{"formula": "H-terminated Si(100)-(2×1) (one H per dimer atom)", "case": "band of the C-C stretch of CH3 bonded to C (the lower in wavenumber of 2 such; 2 modes per cell) at the reacting site after the step Si-H* + Ir(acac)3 → Si-Ir(acac)2* + Hacac, in-plane cell area of 1.2 nm²", "xc": "PBEsol", "remark": "the product may have lower forms", "harmonic wavenumber (intensity-weighted mean) [cm-1]": 954}
{"formula": "(101)-oriented alpha-cristobalite SiO₂ with 4.9 Q3 Si-OH surface sites per nm²", "case": "band of the O-H stretch of OH bonded to Si and Zr (one mode per cell) at the reacting site before the step Zr-O-H* + HfCl4 → Zr-O-HfCl3* + HCl (earlier: ZrCl4 binds at O-H and loses Cl as HCl, then H2O replaces the grafted group's Cl with OH, releasing HCl (three times)), in-plane cell area of 1.6 nm²", "xc": "r2SCAN+rVV10", "remark": "such values missed their lab check in r2SCAN+rVV10", "harmonic wavenumber [cm-1]": 3702, "anharmonic wavenumber (Morse estimate) [cm-1]": 3511, "harmonic wavenumber with D in place of H [cm-1]": 2694}
{"formula": "hydroxyl-terminated monoclinic HfO₂(1̄11) with 2.3 terminal and 2.3 bridged OH per nm²", "case": "band of the scissor of CH2 bonded to Al and C (2 modes per cell) at the reacting site after the step O-H* + AlEt3 → O-AlEt2* + C2H6, in-plane cell area of 1.3 nm²", "xc": "r2SCAN+rVV10", "remark": "such values missed their lab check in r2SCAN+rVV10; the product may have lower forms", "harmonic wavenumber (intensity-weighted mean) [cm-1]": 1434, "harmonic wavenumber with D in place of H [cm-1]": 1048}
{"formula": "bare amorphous InGaZnO4", "case": "band of the symmetric C-H stretch of CH3 bonded to Ga (one mode per cell) at the reacting site after the step AlMe2* → AlMe* + Me* (earlier: AlMe3 monomer dissociates at its bond to Me), 1.2 nm² cell", "xc": "rev-vdW-DF2", "remark": "such values missed their lab check in r2SCAN+rVV10; one small patch, and a learned potential made the glass; the product may have lower forms", "harmonic wavenumber [cm-1]": 2950}
{"formula": "β-Si3N4(0001) with 6.0 OH and 6.0 NH per nm²", "case": "band of the antisymmetric Si-C stretch of CH3 bonded to Si (mixed with the rock of CH3 bonded to Si; one mode per cell) at the reacting site after the step O-H* + SiMe3(NMe2) → O-SiMe3* + HNMe2, 1.5 nm² cell", "xc": "rev-vdW-DF2", "remark": "such values missed their lab check in r2SCAN+rVV10; the product may have lower forms", "harmonic wavenumber [cm-1]": 674}
{"formula": "Ru(0001) with a (2×2) O adlayer at quarter-monolayer coverage in hcp hollows", "case": "band of the C-C stretch of CH bonded to two C and Pt (mixed with the bend of CH bonded to two C and Pt; the 3rd highest in wavenumber of 4 such; one mode per cell) at the reacting site after the step Pt(MeCp)Me3 → C9H15Pt* + H* (Pt(MeCp)Me3 dissociates at a C-H bond of the ring's methyl), in-plane cell area of 1.0 nm²", "xc": "r2SCAN+rVV10", "remark": "such values missed their lab check in r2SCAN+rVV10; the product may have lower forms", "harmonic wavenumber [cm-1]": 1313, "harmonic wavenumber with D in place of H [cm-1]": 1252}
{"formula": "wurtzite gallium mononitride", "sg": "No. 186", "case": "B_Ga-B_Ga, charge +1, C1 symmetry, local vibrational mode: the 2nd highest of 13 found about its light atoms", "xc": "r2SCAN", "remark": "further local modes may be missing", "harmonic wavenumber [cm-1]": 927, "harmonic wavenumber (¹⁰B in place of ¹¹B at both of the defect's B) [cm-1]": 958}
{"formula": "bare Mo(110) surface", "case": "band of the C-H stretch of CH3 bonded to C (one mode per cell) at the reacting site after the step Pt(MeCp)Me3 → Pt(MeCp)Me2* + Me*, in-plane cell area of 1.1 nm²", "xc": "rev-vdW-DF2", "remark": "such values missed their lab check in r2SCAN+rVV10; other bonds also changed, which the equation doesn't show; the product may have lower forms", "harmonic wavenumber [cm-1]": 2958}
{"formula": "HfZrO4", "sg": "Pc", "case": "Si on Hf's site next to a vacancy of O, polar orthorhombic phase, Hf and Zr in alternate (001) planes, charge +2, at a 3-fold site of O, C1 symmetry, local vibrational mode: the 2nd highest of 2", "xc": "PBEsol at r2SCAN's lattice", "remark": "its lab check passed, but had no case like this; may lie within the host's longitudinal optical band", "harmonic wavenumber [cm-1]": 785}
{"formula": "bare TiN(100)", "case": "band of the Ti-O stretch of O bonded to Mo and Ti (the lower in wavenumber of 2 such; one mode per cell) at the reacting site after the step MoO2Cl2 → MoO2Cl* + Cl*, in-plane cell area of 1.2 nm²", "xc": "rev-vdW-DF2", "remark": "such values missed their lab check in r2SCAN+rVV10; the product may have lower forms", "harmonic wavenumber [cm-1]": 351}
{"formula": "bare Ge(100), with buckled dimers (p(2×2))", "case": "band of the Mo-O stretch of O bonded to Ge and Mo (one mode per cell) at the reacting site before the step MoO2Cl* → MoO2* + Cl* (earlier: MoO2Cl2 dissociates at its bond to Cl), 1.3 nm² cell", "xc": "PBEsol", "harmonic wavenumber [cm-1]": 686}
{"formula": "rhombohedral LaAlO3", "sg": "R-3c", "case": "Hf on Al's site next to interstitial H, charge 0, C1 symmetry, further mode above the host's phonon bands: the only one, largest on an O with 1 Al, 1 Hf and 3 La as neighbours", "xc": "r2SCAN", "harmonic wavenumber [cm-1]": 843}
{"formula": "monoclinic zirconium(IV) oxide", "sg": "No. 14", "case": "C_O-Ga_Zr, charge +3, at a 3-fold site of O, C1 symmetry, local vibrational mode: the 2nd highest of 3", "xc": "r2SCAN", "remark": "its lab check passed, but had no case like this", "harmonic wavenumber [cm-1]": 1434, "harmonic wavenumber (¹³C in place of ¹²C at the defect's C) [cm-1]": 1403}
{"formula": "hydroxylated α-Al₂O₃(0001) with a bridging OH density of 15.3 nm⁻²", "case": "band of the O-H stretch of hydrogen-bonded OH bonded to two Al (one mode per cell) at the reacting site before the step O-H* + Si(nPr)Cl3 → O-Si(nPr)Cl2* + HCl, in-plane cell area of 1.4 nm²", "xc": "rev-vdW-DF2", "remark": "such values missed their lab check in r2SCAN+rVV10", "harmonic wavenumber [cm-1]": 3429}
{"formula": "zinc-blende GaAs", "sg": "F-43m", "case": "Si on Ga's site next to Zn on Ga's site, charge 0, Cs symmetry, local vibrational mode: the highest of 3", "xc": "HSE06 at r2SCAN's lattice", "harmonic wavenumber (64-site cell, one k-point) [cm-1]": 397}